First-principles data

DFT (LDA) gives a neutral vacancy on the Mg sublattice in ordered Rb0.5K0.5MgBi (space group P4mm) (24-site supercell, all Δμ = 0 relative to the elemental phases) (remark: doubtful: it includes the strain energy of another functional's geometry) a defect formation energy of 2.23 eV.
Measurements on undoped Gd2O3 (Ia-3) find a band gap of 5.5 eV. DFT-HSE06 predicts that Bi substituting for Gd in hexagonal Gd2O3 (space group P-3m1) (substituted fraction x = 1/12) has a theoretical widest gap near the Fermi level of 4.633 eV, a theoretical gap between filled and empty levels of 4.633 eV, a net spin moment of the cell of 77 μB and a largest spin moment on one atom of 6.923 μB.
DFT-PBEsol gives MgVN2 (space group R-3m) a volume of 9.0 Å³/atom.
DFT-PBEsol gives Sn substituting for Ge (site 1 of 2) in La8Ge5Bi (space group I-4) (1 in 10) a density of states within about 0.4 eV of the Fermi level of 0.660 states/eV per atom.
PBEsol+DMFT predicts that Ta5NbN3 (space group R3) has a largest lasting moment of a d shell in the paramagnet of 0.073 μB and a largest instantaneous moment of a d shell of 1.681 μB.
DFT-HSE06 gives a (11-20) slab of Sc2CS (space group P63/mmc) (6.8 Å slab) (remark: doubtful: it includes the strain energy of another functional's geometry) a surface energy of 1.69 J/m2.
sX-LDA predicts that ordered Hf0.6Zr0.4SSe (space group Cm) has a theoretical smallest direct gap of 1.038 eV and a hole mass (harmonic mean over directions) of 0.303 m_e.
SCAN+rVV10 predicts that a (10-10) slab of InSbTe2 (space group R-3m) (3.8 Å slab) (remark: doubtful: it includes the strain energy of another functional's geometry) has a surface energy of 0.44 J/m2.
r2SCAN+D3(BJ) predicts that ordered Nb2Se0.75S0.25 (space group I4mm) has an energy of formation of -0.67 eV/atom.
DFT-HSE06 gives Ge substituting for C (next to 2 Ta and 4 Ti) in TaTi3C4 (space group Pm-3m) (substituted fraction x = 1/16) (remark: doubtful) a substitution energy of 4.40 eV.
MACE-MPA-0 (machine-learned potential) predicts that a (100) slab of Nb2Se (space group C2/m) (13.9 Å slab) has a surface energy of 0.97 J/m2.
r2SCAN+rVV10 predicts that V2Ti2O7 (space group P-1) (remark: doubtful: it includes the strain energy of another functional's geometry) has an energy of formation of -3.00 eV/atom.
DFT-PBEsol predicts that vanadium substituting for Ta (site 2 of 2) in SrTa4O11 (space group P6322) (substituted fraction x = 1/8) has a substitution energy of 2.57 eV.
DFT-PBEsol predicts that a neutral Sn self-interstitial in Fe3Sn4 (space group C2/m) (28-atom cell, Fe-rich growth conditions) has a defect formation energy of 1.62 eV.
EAM (force field) predicts that a (100) slab of Ag3Cu4 (space group I4/mmm) (4.2 Å slab) has a surface energy of 1.23 J/m2.
DFT-r2SCAN gives Hf2ZrIr9 (space group P4/mmm) a density of states within about 0.4 eV of the Fermi level of 0.693 states/eV per atom.
DFT-r2SCAN gives In substituting for Al in ReAl12 (space group Im-3) (doped with 2.08% indium) a density of states within about 0.4 eV of the Fermi level of 0.247 states/eV per atom.
rVV10 gives a 2D sheet of ZrSn3Se8 (space group P2/m) (N = 2 layers) an ionization energy of 6.14 eV.
mTASK predicts that the (100) surface of SnGeO4 (space group Pmmm) (7.6 Å film) has an electron affinity of 4.80 eV.
DFT-PBEsol gives RhNiCu2 (space group I-4m2) (remark: without LO-TO splitting) a top optical phonon of 267 cm-1.
DFT-PBEsol gives a neutral O interstitial in Ni2CuAl3 (space group P21/m) (24-site supercell, all Δμ = 0 relative to the elemental phases) a defect formation energy of -0.92 eV.
rev-vdW-DF2 gives a 2D sheet of ordered Sn0.5Ge0.5Bi2Te4 (space group Cm) (1-layer) (remark: doubtful) an electron affinity of 5.13 eV.
MACE-MPA-0 (machine-learned potential) gives Y2FeAl4Ga2 (space group I4/mmm) an energy of formation of -0.48 eV/atom.
MS0 gives As substituting for Se (site 6 of 6) in TaW3Se6Te2 (space group P3m1) (substituted fraction x = 1/18) a density of states within about 0.4 eV of the Fermi level of 0.350 states/eV per atom.